Computed values

Q: What does r2SCAN on r2SCAN+rVV10 geometries give for an m-Hf0.5Zr0.5O2 (011) slab in vacuum (P21/c, 6 cation layers) (Hf and Zr alternating from plane to plane, clean and uncapped) (remark: not checked against measurements)?
A: The specific surface energy (mean of both faces) is 1.66 J/m2, the energy with respect to the bulk monoclinic (P21/c) phase is 649.6 meV per cation and the magnitude of the vacuum-level offset between the two faces is 0.00 eV.

Q: What does PBE0-D3(BJ)//ωB97X-D3(BJ) give for the gas-phase ion-pair formation e⁻ + Mo(CO)(PMe3) → Mo(CO)⁻ + PMe3⁺ + e⁻ (remark: not checked against measurements; a ground state's spin is unsure)?
A: The thermochemical threshold at 0 K is 8.51 eV.